Task: estimate the DFT (LDA) result for Ti3VN4 (space group Cmmm) (-2.25% biaxial strain in the (001) plane, other dimensions held).
Answer: density of states N(E) averaged over approximately E<sub>F</sub> ± 0.2 eV 0.455 states/eV per atom

Q: What does DFT-PBEsol give for Al<sub>5</sub>Sn<sub>2</sub> (space group C2/m) (remark: doubtful)?
A: The density of states N(E) averaged over approximately E<sub>F</sub> ± 0.2 eV is 0.461 states/eV per atom.

Q: What does DFT (r2SCAN) give for Ir<sub>3</sub>Co (space group I4/mmm)?
A: The density of states N(E) averaged over approximately E<sub>F</sub> ± 0.2 eV is 0.749 states/eV per atom, the average Fermi velocity is 4.845 10⁵ m/s, the electron spin polarization in an energy window around E<sub>F</sub> is -16.30 % and the maximum atom-resolved spin moment is 2.065 μB.

Task: estimate the DFT-PBEsol result for Ru<sub>2</sub>RhNi<sub>2</sub>Co<sub>5</sub> (space group R-3m).
Answer: density of states N(E) averaged over approximately E<sub>F</sub> ± 0.2 eV 1.617 states/eV per atom, electron spin polarization in an energy window around E<sub>F</sub> -28.95 % and maximum atom-resolved spin moment 1.787 μB